Computed values

unsupported 6-cation-layer (101) slab cleaved from ferroelectric o-ZrO₂ (Pca21), c-axis polarization, 37 Å² cell, 3 H₂O added to each surface, 1 H⁺ relocated from the positively poled to the negatively poled surface
functional: r2SCAN+rVV10
remark: not checked against measurements; the bare film is only metastable
change in total energy per cell when the adsorbate-free film takes up H₂O (negative if stabilizing): -10.001 eV

4H-SiC (P6₃mc, hexagonal), Mo incorporated on the Si sublattice, 4H polytype, charge -1, spin 3/2, on the quasi-cubic site of Si, about Cs symmetry, nucleus: Mo with 4 C at 2.05 to 2.09 Å, part of the defect and with the most spin
functional: PBEsol on HSE06 geometries
remark: not checked against measurements
⁹⁵Mo quadrupolar coupling constant C_Q: 5.60 MHz

polar Pca2₁ ZrO₂ containing Pr on 6.25% of cation sites together with compensating O-site vacancies on 1.56% of O sites, zero stress, one Zr₃₀Pr₂O₆₃ special quasirandom structure (SQS)
functional: HSE06 on r2SCAN+rVV10 geometries
remark: not checked against measurements; 4f levels left out
calculated bandgap (counting any defect levels): 4.84 eV

Cu diffusion along the Σ7 (321)[-111] symmetric tilt grain boundary in fcc Rh
functional: DFT (r2SCAN)
remark: this method missed its lab check
energy barrier for migration along [1̄11] of the pair formed by Cu on a Rh site and a Rh vacancy: 0.89 eV
energy barrier for migration along [14̄5] of the pair formed by Cu on a Rh site and a Rh vacancy: 0.91 eV
Cu interstitial/interstitialcy migration energy, [1̄11] direction: 1.69 eV

gaseous MoBr3, name: molybdenum tribromide
functional: G0W0@ωB97X-D3(BJ)//ωB97X-D3(BJ)
remark: not checked against measurements
ionization energy of occupied level 1, counted from the highest, degenerate levels grouped: 9.0 eV
ionization energy of occupied level 2, counted from the highest, degenerate levels grouped: 9.7 eV
ionization energy of occupied level 3, counted from the highest, degenerate levels grouped: 10.9 eV
ionization energy of occupied level 4, counted from the highest, degenerate levels grouped: 11.3 eV
ionization energy of occupied level 5, counted from the highest, degenerate levels grouped: 11.6 eV
ionization energy of occupied level 6, counted from the highest, degenerate levels grouped: 12.3 eV

Ge-Ge bond cleavage in Ge(OH)₂F-GeH₃ (a cluster model of germanium) by HF₂⁻ in aqueous solution, microsolvated by 3 extra waters, 1 mol/L etchant, associative route
functional: r2SCAN-D4/SMD//B3LYP-D4
remark: this method missed its lab check; the change with temperature is unreliable; B3LYP-D4 and ωB97M-V disagree, so the saddle may be misplaced; ωB97M-V's barriers for Ge and SiGe are far above those from measured etch rates
log10 k (Eyring, per bond, k in s⁻¹, 80 °C, 1 M etchant): -6.2

gaseous ZnEt(vinyl), name: ethyl(vinyl)zinc
functional: binary-encounter-Bethe (BEB) theory on G0W0 levels//ωB97X-D3(BJ)
remark: not checked against measurements
electron energy at which the ionization cross section peaks: 76 eV

gas-phase dissociative ionization e⁻ + CrO2Et2 → Cr(O)Et2 + O⁺ + 2 e⁻
functional: r2SCAN-D4//ωB97X-D3(BJ)
remark: not checked against measurements; the double hybrid and the other functionals disagree
thermochemical threshold at 0 K: 19.57 eV

metathesis reaction Sn(CH₃)Cl₃ + Al(CH₃)₃ → Sn(CH₃)₂Cl₂ + Al(CH₃)₂Cl in the gas phase
functional: transition-state theory with Eckart tunneling on ωB97M-V//ωB97X-D3(BJ)
remark: not checked against measurements; overstated, as the saddle lies below the reactants
log10 of the high-pressure-limit rate constant (cm³ molecule⁻¹ s⁻¹) at 100 °C: -16.5
log10 of the high-pressure-limit rate constant (cm³ molecule⁻¹ s⁻¹) at 200 °C: -16.3
log10 of the high-pressure-limit rate constant (cm³ molecule⁻¹ s⁻¹) at 300 °C: -16.1
log10 of the high-pressure-limit rate constant (cm³ molecule⁻¹ s⁻¹) at 400 °C: -15.9

VN (P6̄m2, hexagonal), Cl bound to the N vacancy, 6 V and 8 N around the chlorine atom
functional: DFT (r2SCAN)
remark: rough, from a coarse k-mesh
Ω_rel: 8.7 Å^3

CH₃C(C)(O)O* → CH₃C(O)O* + C* on Ir(100)
functional: harmonic transition-state theory on optB88-vdW//rev-vdW-DF2
remark: the same calculation in rev-vdW-DF2 missed its lab check on barriers
log10 of the forward rate constant in s⁻¹ at 200 °C: 9.7
log10 of the forward rate constant in s⁻¹ at 300 °C: 10.4
log10 of the forward rate constant in s⁻¹ at 400 °C: 10.8
log₁₀(k_−1/s⁻¹), reverse step, per site with θ = 1 for each reacting adsorbate, T = 300 °C: -3.9

ZnInGaO₄ (R3m, rhombohedral), Ta incorporated on the Zn sublattice, ordered host, 1×10²⁰ defects per cm³ in charge state +3, excluding free-carrier scattering
functional: HSE06 (partly with r2SCAN force constants) + T-matrix and Boltzmann transport
remark: the same calculation in r2SCAN missed its lab check on dopants that give free carriers; the defect's scattering is probably a little low; the real, disordered material conducts heat much less well
average phonon-defect scattering rate at 0.5 THz due to force-constant changes only: 0.059 ns⁻¹
average phonon-defect scattering rate at 1 THz due to force-constant changes only: 1.5 ns⁻¹

(101) surface of α-cristobalite SiO₂ with 4.9 Q³ silanols per nm², reaction Zn-O-H* + InMe3 → Zn-O-InMe2* + CH4 (next cycle's ligand exchange; following O-H* + ZnMe2 → O-ZnMe* + CH4 and then O-ZnMe* + H2O → O-Zn(OH)* + CH4; the grafted Zn is bonded to one O and one OH of the surface), in-plane supercell area of 1.63 nm²
functional: transition-state theory on HSE06-D3(BJ)//r2SCAN+rVV10 with a ωB97M-V cluster correction
remark: r2SCAN+rVV10 missed its lab check on barriers; a lower path may exist
log10 of the reaction rate per free site (s⁻¹) from the gas phase at 1 Torr and 100 °C: 0.5
log10 of the reaction rate per free site (s⁻¹) from the gas phase at 1 Torr and 200 °C: 0.6
log10 of the reaction rate per free site (s⁻¹) from the gas phase at 1 Torr and 300 °C: 0.6
log10 of the reaction rate per free site (s⁻¹) from the gas phase at 1 Torr and 400 °C: 0.7

Si2N2O (Cmc21), Cu on Si's site, net spin 3 μB at charge 0 and 2 μB at charge -1
functional: DD-r2SCAN
remark: a real capture probably passes through an excited state; from an extrapolated curve; such barriers missed their lab check, and real ones can be far lower
classical barrier to hole trapping by the defect in charge state -1, from configuration-coordinate curves: 0.42 eV

OH/H-terminated Si₀.₅Ge₀.₅(100) (OH on Si and H on Ge of each dimer, alternating sides along the row), surface Si atom (bonded to Si and 2 Ge, and to C of the adsorbate; 1.5 Å below the adsorbate-free surface's top heavy atom) beside reacted AlMe3 (split into C2H7AlO (with OH from the slab, with no bond to the surface) and CH3 (on Si)), θ = 0.82 nm⁻²
functional: PBEsol ΔSCF on r2SCAN+rVV10 geometries
remark: its lab check passed, but had no case like this; one random arrangement of the alloy; other products may be lower
binding energy E_b of the silicon 2p3/2 level with respect to the vacuum level of the surface without adsorbates (calibrated to one measured line): 104.00 eV
silicon 2p3/2 core-electron binding energy shift (ΔCEBE) from the same level in the substrate: 0.24 eV

HfZrO4 (Pc), Al on Zr's site next to N on O's site, polar orthorhombic phase, Hf and Zr in alternate (001) planes, charge -1, spin 1/2, on the O site with 1 Hf and 2 Zr at a mean 2.11 Å, about C1 symmetry, nucleus: Al with 5 O at 1.92 to 2.06 Å and 1 N at 1.97 Å, part of the defect, 1.97 Å from the atom with the most spin
functional: DD-PBE0 on HSE06 geometries
remark: the isotropic part lacks core polarization
isotropic ²⁷Al HFCC: -35.9 MHz
b(²⁷Al) = (A_∥ − A_iso)/2: 0.88 MHz